{"formula": "In3Sb", "sg": "Pmm2", "xc": "LDA", "mean atomic volume [Å³/atom]": 25.6}
{"formula": "Hf3TiO8", "sg": "Cmmm", "xc": "PBEsol", "ΔEf [eV/atom]": -3.42}
{"formula": "Ti2VWMn4", "sg": "R-3m", "xc": "PBEsol", "ΔEf [eV/atom]": -0.30}
{"formula": "ZrWGeSi3", "sg": "Amm2", "xc": "PBEsol", "calculated density [g/cm³]": 7.940, "average nearest-neighbor distance [Å]": 2.698, "cell length a [Å]": 4.669, "cell length b [Å]": 4.668, "unit-cell parameter c [Å]": 8.290, "⟨dNN⟩ (Zr site, 10-fold coordination) [Å]": 2.724}
{"formula": "Sc3PbC", "sg": "Pm-3m", "xc": "PET-MAD-S 1.6 (machine-learned potential)", "isotropic aggregate VP [km/s]": 5.401, "S-wave velocity of the polycrystalline material [km/s]": 3.318, "Debye temperature derived from elastic moduli [K]": 409.9}
{"formula": "ZnCdO2", "sg": "P4/mmm", "xc": "r2SCAN", "density of states within about 0.2 eV of the Fermi energy [states/eV per atom]": 0.046}
{"formula": "Zn7S4Se3", "sg": "R3m", "case": "-0.8% equibiaxial strain in (0001)", "xc": "r2SCAN", "directional harmonic mean hole mass ⟨1/mh*⟩⁻¹ [m0]": 0.424, "strain-induced change in total energy [meV atom⁻¹]": 1.355, "direction-averaged in-plane stress σip (positive for tension) [GPa]": -1.194}
{"formula": "PbSi5C6", "sg": "P3m1", "xc": "PET-MAD-S 1.6 (machine-learned potential)", "mean atomic volume [Å³/atom]": 11.6}
{"formula": "Pd2NiGe2Si", "sg": "P-4m2", "case": "-2.4% biaxial strain in the (001) plane", "xc": "SevenNet-l3i5 (machine-learned potential)", "mean atomic volume [Å³/atom]": 15.1}
{"formula": "MgCu3O4", "sg": "P-43m", "case": "at a pressure of 8 GPa", "xc": "vdW-DF-cx", "remark": "doubtful", "mean atomic volume [Å³/atom]": 10.9}
{"formula": "zinc-blende AlP", "sg": "F-43m", "case": "-3% uniaxial strain along [110]", "xc": "GFN1-xTB (tight binding)", "strain-induced change in total energy [meV atom⁻¹]": 6.496, "applied uniaxial stress (σ > 0 for tension) [GPa]": -3.306}
{"formula": "LiBiTa2N4", "sg": "I-4m2", "xc": "PBEsol", "density of states within about 0.2 eV of the Fermi energy [states/eV per atom]": 0.338}
{"formula": "BaZrFe4P4", "sg": "C2/m", "case": "-0.8% equibiaxial strain in (100)", "xc": "PBE", "mean atomic volume [Å³/atom]": 15.0}
{"formula": "Si5C3", "sg": "Cm", "case": "applied [001]–[010] shear of +0.75%", "xc": "PET-MAD-S 1.6 (machine-learned potential)", "strain-induced change in total energy [meV atom⁻¹]": 0.249, "shear stress component [GPa]": 0.931}
{"formula": "Tl2Ga2S3Se", "sg": "Pm", "xc": "PBE", "⟨dNN⟩ (Tl site, 4-fold coordination) [Å]": 2.695}
{"formula": "MnZrO3", "sg": "R3c", "xc": "PBE", "highest spin moment of any atom [μ_B]": 4.348}